[DFT-r2SCAN] BaPdO2 (Cmcm): energy above hull = 31 meV/atom, cohesive energy = 4.75 eV/atom, density = 6.49 g/cm³
[r2SCAN+rVV10 shifted to the HSE06 gap] CsK3Ag2Sb2 (Pm): refractive index at 589 nm (at 35° from a) = 2.85, refractive index at 589 nm (at 49° from c) = 3.66, refractive index at 589 nm (along b) = 3.88
[r2SCAN+rVV10 shifted to the HSE06 gap] orthorhombic Cs₂Ni₃Te₄ (cesium nickel telluride) (Fmmm): theoretical onset above band gap = 0.62 eV, onset of direct absorption at 10 per μm = 2.24 eV, direct absorption at 589 nm = 2.4 per μm, efficiency of an ideal solar cell 0.5 μm thick by direct absorption = 16.2 %
[DFT-r2SCAN] orthorhombic Cr₅B₆ (chromium boride) (Cmmm): mean Bader charge (Cr) = 0.90 e, mean Bader charge (B) = -0.75 e
[DFT-r2SCAN] rhombohedral K₄BiSc₃O₈ (potassium bismuth scandium oxide) (R3̄m): electron mass (in the ab plane) = 1.2 m_e, electron mass (along c) = 1.2 m_e
[DFT-r2SCAN] monoclinic rubidium 2-thiobarbiturate (C2/m): mean Bader basin volume (Rb) = 28.3 Å³, mean Bader basin volume (C) = 7.7 Å³, mean Bader basin volume (O) = 18.1 Å³, mean Bader basin volume (N) = 14.1 Å³, mean Bader basin volume (H) = 3.6 Å³, mean Bader basin volume (S) = 33.9 Å³
[DFT-r2SCAN] MgRhSn2 (Cmcm): resistivity times mean free path along worst axis = 25.2 ×10⁻¹⁶ Ω m²
[DFT-r2SCAN] SrNiGa (C2/m): interband ε2 (0.5 eV) = 73, interband ε2 (0.75 eV) = 51, interband ε2 (1 eV) = 28, interband ε2 (1.25 eV) = 20, interband ε2 (1.5 eV) = 17, interband ε2 (2 eV) = 15
[DFT-r2SCAN] cubic Sc₃Al₅O₁₂ (scandium aluminum oxide) (Ia3̄d): elastic constant (C11) = 330 GPa, elastic constant (C12) = 126 GPa, elastic constant (C44) = 119 GPa
[DFT-r2SCAN] tetragonal Sr₂CoAuN (strontium cobalt gold nitride) (P4/mmm): theoretical band gap = 0.00 eV
[DFT-r2SCAN] hexagonal Y₃Ge₃Si₂ (P6̄2m): permittivity at 633 nm (ε1) = 1.8, permittivity at 633 nm (ε2) = 25
[DFT-r2SCAN] La5Fe2Bi (Fmmm): elastic constant (C11) = 57.0 GPa, elastic constant (C12) = 24.3 GPa, elastic constant (C13) = 34.3 GPa, elastic constant (C22) = 89.1 GPa, elastic constant (C23) = 28.9 GPa, elastic constant (C33) = 43.9 GPa